With ωB97M-V//PBE0-D3(BJ), we obtain for the gas-phase reaction Ta(NtBu)(NMe2)3 → Ta(NtBu)H(NMe2)2 + MeN=CH2 (remark: not checked against measurements) a H_TS − H_reactants at 298 K, single step of 186.7 kJ mol⁻¹, a Gibbs activation energy of the one-step reaction at 298 K and 1 bar of 190 kJ mol⁻¹, a Gibbs activation energy of the one-step reaction at 500 K and 1 bar of 191 kJ mol⁻¹ and a Gibbs activation energy of the one-step reaction at 700 K and 1 bar of 192 kJ mol⁻¹.

With PBEsol on r²SCAN+rVV10 geometries, we obtain for Ruddlesden-Popper-type Sr₂TiO₄ with calcium substituting for 4 of the strontium atoms in 4 formula units (lowest arrangement found, stress-free, space group P-421m, the ideal Ruddlesden-Popper cell's axes a ≤ b) (remark: this method missed its lab check) an optical dielectric constant along the a axis of 5.14, an ε_∞ (E ∥ b) of 5.14 and a cc component of the high-frequency dielectric tensor ε_∞ of 4.84.